Crystal; Case; Functional; Remark; Ionization energy of occupied level 1, counted from the highest, degenerate levels grouped [eV]; Ionization energy of occupied level 2, counted from the highest, degenerate levels grouped [eV]; Ionization energy of occupied level 3, counted from the highest, degenerate levels grouped [eV]; Ionization energy of occupied level 4, counted from the highest, degenerate levels grouped [eV]; Ionization energy of occupied level 5, counted from the highest, degenerate levels grouped [eV]; Ionization energy of occupied level 6, counted from the highest, degenerate levels grouped [eV]
gaseous GeF4(NMe3); name: tetrafluoro(trimethylamine)germanium; G0W0@ωB97X-D3(BJ)//ωB97X-D3(BJ); -; 11.9; 13.7; 14.3; 14.3; 14.3; 15.0
gaseous Ru(O)H; name: hydridooxoruthenium; G0W0@ωB97X-D3(BJ)//ωB97X-D3(BJ); not checked against measurements; 8.8; 9.2; 9.2; 9.9; 10.4; 11.3